DFT results

| formula | space group | measured | method | result |
|---|---|---|---|---|
| Fe₂AgNaS₄ | #4 | - | r²SCAN | ρ_calc 3.64 g/cm3; decomposition energy (negative if stable) 23 meV per atom; cohesive energy Ec 3.79 eV atom⁻¹ |
| ZrInMgN₃ | #12 | - | r²SCAN | ρ_calc 6.36 g/cm3; decomposition energy (negative if stable) 103 meV per atom; cohesive energy Ec 5.03 eV atom⁻¹ |
| W4B | Cmcm | - | r²SCAN | ρ_calc 17.80 g/cm3; decomposition energy (negative if stable) 138 meV per atom; cohesive energy Ec 7.63 eV atom⁻¹; DOS(EF) 0.51 per eV per atom |
| dicobalt germanide | #69 | Co2Ge (hexagonal, P63/mmc): density = 8.91 g/cm³ | r²SCAN | ρ_calc 8.62 g/cm3; cohesive energy Ec 4.21 eV atom⁻¹; DOS(EF) 0.304 per eV per atom |
| Ti₈Ni₂CaNaN₁₂ | #12 | - | r²SCAN | ρ_calc 4.93 g/cm3; decomposition energy (negative if stable) 80 meV per atom; cohesive energy Ec 5.87 eV atom⁻¹; DOS(EF) 0.19 per eV per atom |
| Y2V2Ge2C | I4/mmm | - | GGA-PBEsol | ρ_calc 6.16 g/cm3; decomposition energy (negative if stable) 35 meV per atom; DOS(EF) 0.69 per eV per atom |
| BiAgCu | #139 | - | r2SCAN+rVV10 | ρ_calc 10.65 g/cm3; decomposition energy (negative if stable) 136 meV per atom; cohesive energy Ec 3.15 eV atom⁻¹; DOS(EF) 0.45 per eV per atom |
| In₁₁Cs₈I | #167 | - | r2SCAN+rVV10 | ρ_calc 4.65 g/cm3; decomposition energy (negative if stable) 12 meV per atom; cohesive energy Ec 2.29 eV atom⁻¹ |
| Sr4CoFeN4 | P21/m | - | r²SCAN | ρ_calc 4.68 g/cm3; decomposition energy (negative if stable) 31 meV per atom; cohesive energy Ec 4.28 eV atom⁻¹ |
| GaMnZnCuO₄ | #82 | - | r2SCAN+U | ρ_calc 5.40 g/cm3; decomposition energy (negative if stable) 123 meV per atom; DOS(EF) 0.00 per eV per atom |
| InNiCu₂ | #156 | - | r²SCAN | ρ_calc 8.77 g/cm3; decomposition energy (negative if stable) 19 meV per atom; cohesive energy Ec 3.80 eV atom⁻¹; DOS(EF) 0.33 per eV per atom |
| Sc3GeSe2 | Immm | - | r²SCAN | ρ_calc 4.90 g/cm3; decomposition energy (negative if stable) -19 meV per atom; cohesive energy Ec 5.11 eV atom⁻¹; DOS(EF) 0.31 per eV per atom |
| RuNiW | #11 | - | r²SCAN | ρ_calc 14.37 g/cm3; decomposition energy (negative if stable) 74 meV per atom; cohesive energy Ec 6.28 eV atom⁻¹; DOS(EF) 0.67 per eV per atom |
| Ni₄Si₃B | #6 | - | r²SCAN | ρ_calc 6.24 g/cm3; decomposition energy (negative if stable) 116 meV per atom; cohesive energy Ec 5.17 eV atom⁻¹; DOS(EF) 0.24 per eV per atom |
| TiPtF₄ | #2 | - | r2SCAN+U | ρ_calc 6.78 g/cm3; decomposition energy (negative if stable) 65 meV per atom; DOS(EF) 0.34 per eV per atom |
| Sc7HfO4N4 | P4/mmm | - | r²SCAN | ρ_calc 5.70 g/cm3; decomposition energy (negative if stable) 72 meV per atom; cohesive energy Ec 6.75 eV atom⁻¹; DOS(EF) 0.27 per eV per atom |
| ThFe4Al8 | I4/mmm | - | r²SCAN | ρ_calc 5.71 g/cm3; decomposition energy (negative if stable) -36 meV per atom; cohesive energy Ec 4.46 eV atom⁻¹; DOS(EF) 0.48 per eV per atom |
| SnZrBi₂S₆ | #11 | - | r2SCAN+rVV10 | ρ_calc 5.32 g/cm3; decomposition energy (negative if stable) 29 meV per atom; cohesive energy Ec 4.15 eV atom⁻¹ |
| In₂Ge₃N₄ | #2 | - | r²SCAN | ρ_calc 5.74 g/cm3; decomposition energy (negative if stable) 120 meV per atom; cohesive energy Ec 3.96 eV atom⁻¹; DOS(EF) 0.02 per eV per atom |
| NiAs-type baria | #194 | BaO (Fm-3m): cohesive energy = 235 kcal/mol, or 5.095 eV per atom (atomization energy per formula unit); BaO (halite, Fm-3m): density = 6.09 g/cm³ (calculated from molar volume) | r²SCAN | ρ_calc 6.20 g/cm3; decomposition energy (negative if stable) 15 meV per atom; cohesive energy Ec 5.18 eV atom⁻¹ |
| Eu₂Si | #62 | - | r²SCAN | ρ_calc 6.35 g/cm3; decomposition energy (negative if stable) -5 meV per atom; cohesive energy Ec 3.59 eV atom⁻¹; DOS(EF) 0.32 per eV per atom |
| SnGaV₂ | #2 | - | r²SCAN | ρ_calc 7.17 g/cm3; decomposition energy (negative if stable) 28 meV per atom; cohesive energy Ec 4.05 eV atom⁻¹; DOS(EF) 0.42 per eV per atom |
| CrMgPr₂O₆ | #2 | - | HSE | ρ_calc 6.54 g/cm3; decomposition energy (negative if stable) 3 meV per atom |
| Hf₂Au₂O₅ | #10 | - | r²SCAN | ρ_calc 10.87 g/cm3; decomposition energy (negative if stable) 75 meV per atom; cohesive energy Ec 6.24 eV atom⁻¹; DOS(EF) 0.07 per eV per atom |
| Ni₂Mg₅O₈ | #139 | - | r2SCAN+U | ρ_calc 4.25 g/cm3; decomposition energy (negative if stable) 185 meV per atom; DOS(EF) 0.43 per eV per atom |
| calcium zirconium selenide | #11 | - | r²SCAN | ρ_calc 4.34 g/cm3; decomposition energy (negative if stable) 66 meV per atom; cohesive energy Ec 4.88 eV atom⁻¹ |
| Ti₂MnGeO₆ | #1 | - | r2SCAN+U | ρ_calc 5.02 g/cm3; decomposition energy (negative if stable) 155 meV per atom |
| In₂Fe₄NaSbO₁₂ | #51 | - | r2SCANh | ρ_calc 5.67 g/cm3; decomposition energy (negative if stable) 40 meV per atom |
| Y₂La₄Ca₆O₁₅ | #12 | - | r²SCAN | ρ_calc 4.86 g/cm3; cohesive energy Ec 6.37 eV atom⁻¹ |
| K₂SiC₂₃NPF₁₂ | #1 | - | r2SCAN+rVV10 | ρ_calc 2.32 g/cm3; decomposition energy (negative if stable) 31 meV per atom |
| TiCu₂O₄ | #74 | - | r2SCAN+U | ρ_calc 5.39 g/cm3; decomposition energy (negative if stable) 119 meV per atom; DOS(EF) 0.22 per eV per atom |
| Ba₃Sc₂GeV₂AsO₅ | #107 | - | r²SCAN | ρ_calc 5.45 g/cm3; decomposition energy (negative if stable) 52 meV per atom; cohesive energy Ec 5.63 eV atom⁻¹; DOS(EF) 0.12 per eV per atom |